Computed values

- trigonal Cd2HgSe2Te (space group P3m1, #156): PET-OMAD-S (machine-learned potential) single-crystal elastic constant C44 11.22 GPa, ν (Hill average) 0.370, v_L (polycrystal) 3.137 km/s, aggregate shear-wave velocity V_S 1.425 km/s, Debye temperature derived from elastic moduli 153.5 K
- hexagonal ordered Ta0.25Nb0.75Zn3 (space group P-6m2, #187): SevenNet-l3i5 (machine-learned potential) single-crystal elastic constant C44 19.56 GPa, highest zone-center phonon frequency of the computed cell 226.2 cm⁻¹, ν (Hill average) 0.441
- Sc5Pd4Zn (space group P4/mmm): PET-MAD-S 1.6 (machine-learned potential) single-crystal elastic constant C44 41.82 GPa, ν (Hill average) 0.321, v_L (polycrystal) 4.660 km/s, aggregate shear-wave velocity V_S 2.395 km/s, Debye temperature derived from elastic moduli 304.8 K
- trigonal SrMgZn2Si2 (space group P-3m1, #164): MACE-MPA-0 (machine-learned potential) single-crystal elastic constant C44 30.93 GPa, ν (Hill average) 0.266, v_L (polycrystal) 4.781 km/s, aggregate shear-wave velocity V_S 2.700 km/s, Debye temperature derived from elastic moduli 329.6 K
- tetragonal HfPd4Au4 (space group I4/mmm, #139): PET-MAD-S 1.6 (machine-learned potential) single-crystal elastic constant C44 59.29 GPa, ν (Hill average) 0.348, v_L (polycrystal) 3.571 km/s, aggregate shear-wave velocity V_S 1.724 km/s, Debye temperature derived from elastic moduli 226.3 K
- rhombohedral HfNb4MoN6 (space group R3, #146): PET-OMat-S (machine-learned potential) single-crystal elastic constant C44 180.2 GPa, ν (Hill average) 0.271
- tetragonal WPd8 (space group I4/mmm, #139): SevenNet-0 (machine-learned potential) single-crystal elastic constant C44 68.09 GPa, ν (Hill average) 0.376, v_L (polycrystal) 4.363 km/s, aggregate shear-wave velocity V_S 1.946 km/s, Debye temperature derived from elastic moduli 262.5 K
- Na4In3RhSe8 (space group R-3m): PET-OMat-S (machine-learned potential) single-crystal elastic constant C44 17.95 GPa, highest zone-center phonon frequency of the computed cell 208.5 cm⁻¹, ΔE_mix vs. R-3m NaRhSe2 and R-3m NaInSe2 13.11 meV atom⁻¹, ν (Hill average) 0.269, v_L (polycrystal) 3.709 km/s, aggregate shear-wave velocity V_S 2.086 km/s
- Hg3ZnSe4 (space group I-42m): PBEsol single-crystal elastic constant C44 24.84 GPa, ν (Hill average) 0.359, v_L (polycrystal) 3.208 km/s, aggregate shear-wave velocity V_S 1.503 km/s, Debye temperature derived from elastic moduli 167.5 K
- tetragonal NaAgC2 (space group P4/mmm, #123): PET-OMAD-S (machine-learned potential) single-crystal elastic constant C44 2.33 GPa, ν (Hill average) 0.292
- trigonal Rh2Au3Zn4 (space group P-3m1, #164): PET-OMat-S (machine-learned potential) single-crystal elastic constant C44 41.41 GPa, ν (Hill average) 0.364, v_L (polycrystal) 3.877 km/s, aggregate shear-wave velocity V_S 1.795 km/s, Debye temperature derived from elastic moduli 242.6 K
- rhombohedral PbSnSSe (space group R-3m, #166): MACE-MPA-0 (machine-learned potential) single-crystal elastic constant C44 33.62 GPa, ν (Hill average) 0.304, v_L (polycrystal) 3.416 km/s, aggregate shear-wave velocity V_S 1.812 km/s, Debye temperature derived from elastic moduli 199.6 K